- HgMg3S2Se2 (space group P3m1), -3% biaxial strain in the (11-20) plane, other dimensions held: TPSS energy relative to the unstrained structure 16.93 meV/atom, mean in-plane normal stress in the tension-positive convention -3.665 GPa
- orthorhombic As1 Ca1 I1 Mg1 (space group #25), (001) biaxial strain, ε∥ = +1.5%, ε⊥ = 0: GGA-PBEsol energy relative to the unstrained structure 2.669 meV/atom, mean in-plane normal stress in the tension-positive convention 0.843 GPa
- trigonal ordered ZnS₀.₅Se₀.₅ (space group #156), under biaxial strain of +0.75% in the (0001) plane: Stillinger-Weber (force field) energy relative to the unstrained structure 1.008 meV/atom, mean in-plane normal stress in the tension-positive convention 1.002 GPa
- rhombohedral Cd2 I1 P1 (space group #160), uniaxially strained by +2% along [11̄00]: GGA-PBEsol energy relative to the unstrained structure 1.763 meV/atom, longitudinal stress in uniaxial tension (+) or compression (−) 0.995 GPa
- rhombohedral C2 Hf1 N3 Ti4 (space group #160), under biaxial strain of -0.5% in the (0001) plane: PET-OMat-S (machine-learned potential) energy relative to the unstrained structure 0.832 meV/atom, mean in-plane normal stress in the tension-positive convention -2.598 GPa
- monoclinic Ge1 O8 Si1 Sn2 (space group #5), uniaxially strained by -3% along [100]: MACE-MPA-0 (machine-learned potential) energy relative to the unstrained structure 1.149 meV/atom, longitudinal stress in uniaxial tension (+) or compression (−) -0.635 GPa
- titanium dioxide(B), under biaxial strain of -1.2% in the (010) plane: GFN1-xTB (tight binding) energy relative to the unstrained structure 2.227 meV/atom, mean in-plane normal stress in the tension-positive convention -2.912 GPa
- orthorhombic ordered In₀.₅Ga₀.₅Te (space group #23), under biaxial strain of +1% in the (010) plane: MACE-MPA-0 (machine-learned potential) energy relative to the unstrained structure 0.870 meV/atom, mean in-plane normal stress in the tension-positive convention 0.442 GPa
- MoSTe (space group P-3m1), +1.6% biaxial strain in the (0001) plane: PBE+D3(BJ) energy relative to the unstrained structure 6.366 meV/atom, mean in-plane normal stress in the tension-positive convention 3.159 GPa
- trigonal Ge1 N4 Pb2 Si1 (space group #156), under biaxial strain of +1% in the (0001) plane: PBE+D3(BJ) energy relative to the unstrained structure 2.863 meV/atom, mean in-plane normal stress in the tension-positive convention 2.853 GPa
- InGaPSb (space group Pmm2), -0.8% biaxial strain in the (010) plane: GGA-PBEsol energy relative to the unstrained structure 1.316 meV/atom, mean in-plane normal stress in the tension-positive convention -0.929 GPa
- monoclinic magnesium metasilicate (MgSiO₃) (space group #12), under biaxial strain of +1.5% in the (100) plane: MACE-MPA-0 (machine-learned potential) energy relative to the unstrained structure 4.506 meV/atom, mean in-plane normal stress in the tension-positive convention 4.552 GPa
- MgGeN2 (space group P3m1), +1.6% uniaxial strain along [0001]: GGA-PBE energy relative to the unstrained structure 2.130 meV/atom, longitudinal stress in uniaxial tension (+) or compression (−) 3.807 GPa
- trigonal Mo2 Nb1 S8 W1 (space group #156), uniaxial ε_[11̄00] = +1.5%, ε⊥ = 0: PBE+D3(BJ) energy relative to the unstrained structure 2.446 meV/atom, longitudinal stress in uniaxial tension (+) or compression (−) 3.180 GPa
- rhombohedral Bi1 Ga1 In1 Sb1 (space group #160), under biaxial strain of +1.5% in the (101̄0) plane: PET-MAD-S 1.6 (machine-learned potential) energy relative to the unstrained structure 3.452 meV/atom, mean in-plane normal stress in the tension-positive convention 1.090 GPa
- tetragonal Fe9 Pd2 Pt1 (space group #123), (001) biaxial strain, ε∥ = +1%, ε⊥ = 0: MACE-MPA-0 (machine-learned potential) energy relative to the unstrained structure 2.417 meV/atom, mean in-plane normal stress in the tension-positive convention 2.949 GPa
- trigonal As2 Ca1 Cd2 (space group #164), under biaxial strain of +3% in the (0001) plane: MACE-MPA-0 (machine-learned potential) energy relative to the unstrained structure 14.66 meV/atom, mean in-plane normal stress in the tension-positive convention 3.001 GPa
- orthorhombic Co3 Cu2 Ni3 (space group #25), under biaxial strain of +1% in the (100) plane: PET-OMat-S (machine-learned potential) energy relative to the unstrained structure 2.345 meV/atom, mean in-plane normal stress in the tension-positive convention 3.345 GPa
- rhombohedral Al1 In1 O3 (space group #155), uniaxially strained by +0.75% along [11̄00]: DFT-LDA energy relative to the unstrained structure 0.487 meV/atom, longitudinal stress in uniaxial tension (+) or compression (−) 1.989 GPa
- hexagonal Fe5 Si3 (space group #193), (0001) biaxial strain, ε∥ = +2%, ε⊥ = 0: CHGNet 0.3.0 (machine-learned potential) energy relative to the unstrained structure 7.978 meV/atom, mean in-plane normal stress in the tension-positive convention 5.645 GPa
- tetragonal Hf1 O6 Pb2 Sn1 (space group #99), under biaxial strain of +1% in the (001) plane: PET-OMAD-S (machine-learned potential) energy relative to the unstrained structure 2.170 meV/atom, mean in-plane normal stress in the tension-positive convention 2.483 GPa
- S1 Se1 W1, 2D sheet, ε_biax = +1.2% in plane: Stillinger-Weber (force field) energy relative to the unstrained structure 3.997 meV/atom, mean in-plane 2D stress (positive = tensile) 1.738 N/m
- Cu1 O2 Sn1, 2D sheet, εxx = +2%, other strain components zero, x ∥ shortest lattice vector: PBE+D3(BJ) energy relative to the unstrained structure 3.081 meV/atom, uniaxial stress as force per unit width (positive for tension) 1.310 N/m
- In5GaP2Sb4 (space group Cm), +1% biaxial strain in the (001) plane: PET-MAD-S 1.6+D3(BJ) (machine-learned potential) energy relative to the unstrained structure 2.051 meV/atom, mean in-plane normal stress in the tension-positive convention 1.051 GPa
- tetragonal ordered PbS₀.₂₅Se₀.₇₅ (space group #139), uniaxial ε_[001] = +2.25%, ε⊥ = 0: PET-OMAD-S (machine-learned potential) energy relative to the unstrained structure 4.945 meV/atom, longitudinal stress in uniaxial tension (+) or compression (−) 2.422 GPa
- zincite (zinc oxide), uniaxially strained by +2% along [0001]: GGA-PBE energy relative to the unstrained structure 2.138 meV/atom, longitudinal stress in uniaxial tension (+) or compression (−) 3.002 GPa
- monoclinic Al1 Ga2 In1 Sb4 (space group #8), uniaxial ε_[100] = +1.5%, ε⊥ = 0: GGA-PBE energy relative to the unstrained structure 1.805 meV/atom, longitudinal stress in uniaxial tension (+) or compression (−) 1.260 GPa
- Ba2SnTiO6 (space group P4mm), +3% shear strain between [001] and [100]: SevenNet-0 (machine-learned potential) energy relative to the unstrained structure 3.481 meV/atom, τ 2.650 GPa
- orthorhombic ordered GaP₀.₂₅As₀.₇₅ (space group #38), uniaxially strained by +1.2% along [100]: GFN1-xTB (tight binding) energy relative to the unstrained structure 0.844 meV/atom, longitudinal stress in uniaxial tension (+) or compression (−) 0.949 GPa
- B1 lithium chloride, under biaxial strain of +3% in the (111) plane: GGA-PBEsol energy relative to the unstrained structure 6.065 meV/atom, mean in-plane normal stress in the tension-positive convention 2.049 GPa
- CdHg2Te3 (space group Imm2), +2.4% biaxial strain in the (001) plane, other dimensions held: DFT-LDA energy relative to the unstrained structure 11.12 meV/atom, mean in-plane normal stress in the tension-positive convention 2.080 GPa
- ε-TiH2 (space group I4/mmm), -1.6% biaxial strain in the (001) plane: PET-OMAD-S (machine-learned potential) energy relative to the unstrained structure -0.109 meV/atom, mean in-plane normal stress in the tension-positive convention 0.185 GPa